Calculated properties

We ran HSE06-D3(BJ)//r²SCAN+rVV10 on the reaction Sc* + NbCl5(g) → [1 Nb in Sc's place, with 2 Cl adsorbed]* + ScCl3(g) at a top Sc atom (originally bonded to 5 O) on clean bixbyite Sc2O3(111) (1.67 nm² surface cell) (remark: not checked against measurements) and found that its reaction energy for the conversion step is -3.54 eV.
When the reaction La* + TiF4(g) → [1 Ti in La's place, with 1 F adsorbed]* + LaF3(g) at a top La atom (originally bonded to 6 O) on adsorbate-free hexagonal La2O3(0001) surface (1.20 nm² surface cell) is calculated with r²SCAN+rVV10 (remark: not checked against measurements), the reaction energy for the conversion step is 0.24 eV.
We ran HSE06-D3(BJ)//r²SCAN+rVV10 on the reaction Ni* + ZrCl4(g) → [1 Zr in Ni's place, with 2 Cl adsorbed]* + NiCl2(g) at a top Ni atom (originally bonded to 5 O) on pristine NiO(100) surface (1.38 nm² surface cell) (remark: not checked against measurements) and found that its reaction energy for the conversion step is -1.76 eV.
When the reaction Si* + 2 Al(CH3)3(g) → [2 Al in Si's place, with 2 CH3 adsorbed]* + Si(CH3)4(g) at a top Si atom (originally bonded to 4 O) on amorphous SiO2 at a free-OH density of 1.4 nm⁻² (1.45 nm² surface cell) is calculated with RPBE//r²SCAN+rVV10 (remark: not checked against measurements; a state may be metastable; another Si also takes a fifth neighbour, which the equation doesn't show; one patch of a glass that a learned potential made; the site is in a strained three-membered ring; the surface is metastable, as it has a lower form), the reaction energy for the conversion step is -3.65 eV.